{"formula": "BaAgO2", "case": "(001) film, film thickness ~9 Å, plane indexed on the ordered lattice, Mg replacing the outermost Ba atoms", "xc": "HSEsol", "electron affinity (EA) [eV]": 4.42}
{"formula": "BiSbS3", "sg": "Cm", "case": "sheet, 3 layers", "xc": "HSE06@PBE", "remark": "doubtful", "electron affinity (EA) [eV]": 5.26}
{"formula": "MgCdS2", "sg": "P3m1", "case": "(11-20)-oriented surface, 12.2 Å thick layer", "xc": "r2SCAN+rVV10", "electron affinity (EA) [eV]": 3.74}
{"formula": "GaP", "case": "(110)-oriented surface, 9.7 Å thick layer", "xc": "GGA-PBEsol", "electron affinity (EA) [eV]": 4.39, "observed": "electron affinity = 3.45 eV (single crystal, (110) face, cleaved surface, approximate preliminary value, photoemission)"}
{"formula": "Sb2SeSTe", "sg": "P2/m", "case": "sheet, 1 layer", "xc": "PBE+D3(BJ)", "electron affinity (EA) [eV]": 4.70}
{"formula": "CdZnSeTe", "sg": "P3m1", "case": "(11-20)-oriented surface, 6.5 Å thick layer", "xc": "GGA-PBE", "electron affinity (EA) [eV]": 3.86}
{"formula": "BeZn3S3Se", "sg": "P3m1", "case": "(11-20)-oriented surface, 5.6 Å thick layer", "xc": "HSE03", "electron affinity (EA) [eV]": 3.12}
{"formula": "CsLiCrO4", "sg": "F-43m", "case": "(110)-oriented surface, 14.5 Å thick layer", "xc": "GGA-PBE", "remark": "doubtful", "electron affinity (EA) [eV]": 4.08}
{"formula": "ScGaN2", "sg": "P3m1", "case": "(11-20)-oriented surface, 8.5 Å thick layer", "xc": "GGA-PBEsol", "electron affinity (EA) [eV]": 2.34}
{"formula": "rock-salt ScN", "sg": "Fm-3m", "case": "(001)-oriented surface, 11.3 Å thick layer", "xc": "r2SCAN+D3(BJ)-ATM", "electron affinity (EA) [eV]": 3.29}
{"formula": "GaAl3Sb4", "sg": "R3m", "case": "(11-20)-oriented surface, 10.9 Å thick layer", "xc": "HSE06 hybrid DFT", "electron affinity (EA) [eV]": 4.13}
{"formula": "PbZnPF", "sg": "P4/nmm", "case": "(100)-oriented surface, 7.9 Å thick layer", "xc": "GGA-PBE", "electron affinity (EA) [eV]": 3.47}